{"formula": "monoclinic CaGe₃Te₄", "sg": "Pm, No. 6", "xc": "revTPSS", "me* [m_0]": 0.21}
{"formula": "monoclinic K₂AcBiS₄", "sg": "P2/m, No. 10", "xc": "DFT-r2SCAN", "remark": "doubtful", "me* [m_0]": 0.43}
{"formula": "trigonal ScAl₃S₄F₄", "sg": "P3m1, No. 156", "case": "lattice fixed to that of Al₃GaS₄F₄", "xc": "r2SCAN+rVV10", "remark": "doubtful", "me* [m_0]": 1.03}
{"formula": "monoclinic AgP₃O₈", "sg": "C2/m, No. 12", "xc": "DFT (LDA)", "remark": "doubtful: it relaxed to a cell whose proportions differ from the given one's by over 8%", "me* [m_0]": 0.52}
{"formula": "monoclinic ordered Mg₀.₅Cd₀.₅Cl", "sg": "C2/m, No. 12", "xc": "rVV10", "remark": "doubtful", "me* [m_0]": 0.18}
{"formula": "trigonal InGa₇Se₇S", "sg": "P3m1, No. 156", "case": "6 GPa", "xc": "r2SCAN+D3(BJ)", "me* [m_0]": 0.34}
{"formula": "GeSi11", "sg": "P31m", "xc": "DFT (LDA)", "remark": "doubtful", "me* [m_0]": 0.27}
{"formula": "Cd2As3I", "sg": "C2/c", "case": "+2% biaxial strain in the (010) plane", "xc": "DFT-PBEsol", "me* [m_0]": 0.25}
{"formula": "monoclinic ordered Cd₀.₂₅Zn₀.₇₅O", "sg": "Cm, No. 8", "xc": "LAK", "me* [m_0]": 0.17}
{"formula": "tetragonal BeGa₂Te₄", "sg": "I4̄, No. 82", "case": "(001) plane strained biaxially by +2%, remaining dimensions unchanged", "xc": "GLLB-SC", "remark": "doubtful", "me* [m_0]": 0.46}
{"formula": "brannerite-type ZnV2O6", "sg": "C2/m", "case": "+2% uniaxial strain along [001], other dimensions held", "xc": "DFT-r2SCAN", "me* [m_0]": 1.73}
{"formula": "ZrSn2PtSe8", "sg": "P2/m", "xc": "r2SCAN+D3(BJ)", "me* [m_0]": 0.48}
{"formula": "trigonal RaMgSbH", "sg": "P3m1, No. 156", "case": "lattice fixed to that of RaMgAsH", "xc": "DFT-r2SCAN", "me* [m_0]": 0.32}
{"formula": "CaIn2SiO6", "sg": "Cc", "case": "-3.6% biaxial strain in the (001) plane", "xc": "DFT-PBEsol", "me* [m_0]": 0.33}
{"formula": "orthorhombic B₃N₂P", "sg": "Fmm2, No. 42", "xc": "rev-vdW-DF2", "remark": "doubtful: the gap is so narrow that the bands may be inverted", "me* [m_0]": 0.45}
{"formula": "rhombohedral InBN₂", "sg": "R3m, No. 160", "xc": "SCAN", "me* [m_0]": 0.19}